With r²SCAN (on a learned potential's structures, which DFT didn't relax again where its forces were small, with any size correction from that potential's own relaxations), we obtain for β-distrontium silicate (ion: H, by: interstitial, directions: 1) a migration barrier for interstitial H along the easiest path of 0.54 eV. With r²SCAN (on a learned potential's structures, which DFT didn't relax again where its forces were small, with any size correction from that potential's own relaxations), we obtain for Ho2WO6 (P2/c, No. 13) a migration barrier for interstitial H along the easiest path of 0.524 eV. Calculations on gadolinium scandium oxide (GdScO3) (Pnma, No. 62) with r²SCAN (on a learned potential's structures, which DFT didn't relax again where its forces were small, with any size correction from that potential's own relaxations) yield a migration barrier for interstitial H along the easiest path of 0.55 eV. With r²SCAN+U (on a learned potential's structures, which DFT didn't relax again where its forces were small, with any size correction from that potential's own relaxations), we obtain for olivine-type dicalcium germanate a migration barrier for interstitial H along the easiest path of 0.417 eV. With r²SCAN (on a learned potential's structures, which DFT didn't relax again where its forces were small, with any size correction from that potential's own relaxations), we obtain for thortveitite-type indium pyrosilicate a migration barrier for interstitial H along the easiest path of 0.786 eV. Calculations on scandium orthovanadate (ScVO4) (Cmcm, No. 63) (ion: H, by: interstitial, directions: 1) with r²SCAN (on a learned potential's structures, which DFT didn't relax again where its forces were small, with any size correction from that potential's own relaxations) yield a migration barrier for interstitial H along the easiest path of 0.116 eV. With r²SCAN+U (on a learned potential's structures, which DFT didn't relax again where its forces were small, with any size correction from that potential's own relaxations), we obtain for Magnéli phase tetravanadium heptoxide a migration barrier for interstitial H along the easiest path of 1.094 eV. With r²SCAN (on a learned potential's structures, which DFT didn't relax again where its forces were small, with any size correction from that potential's own relaxations), we obtain for Mo8Ga41 (R-3, No. 148) (ion: H, by: interstitial, directions: 1) a migration barrier for interstitial H along the easiest path of 0.37 eV.